First-principles data

compound	space group	theory	shear modulus [GPa]	Young's modulus [GPa]	experimental value
Hf$_2$WC$_3$	Immm	r2SCAN meta-GGA	212	512	-
LaCoO$_3$	P2$_1$/m	r2SCAN meta-GGA	54	146	LaCoO3 (R-3c): Young's modulus 83 GPa (ceramic)
KSrPtRuO$_6$	P2$_1$/m	r2SCAN meta-GGA	22	57	-
Mn$_2$WSi	Fm$\bar{3}$m	r2SCAN+rVV10	162	412	-
CsVF$_3$	R$\bar{3}$m	r2SCAN+U	21	53	-
TaW3Ir4	Pmm2	r2SCAN meta-GGA	166	429	-
Li7AlNb2O10	P-1	r2SCAN meta-GGA	77	190	-
TiV$_2$MoO$_{10}$	P4	r2SCAN+U	40	88	-